With r²SCAN ΔSCF on r²SCAN+rVV10 geometries, we obtain for a surface Al atom (bonded to 5 O, and to S of the adsorbate; 2.0 Å below the adsorbate-free surface's top heavy atom) beside intact adsorbed EtSH on a-Al2O3 (7.2 OH/nm²) (surface coverage 0.90 nm⁻²) (remark: its lab check passed, but had no case like this; one small patch, and a learned potential made the glass; the surface is metastable, as it has a lower form; its calibration, in a metal, may not carry over) a core-level Al 2p3/2 binding energy (from the vacuum level of the adsorbate-free surface, calibrated to one measured line) of 79.83 eV.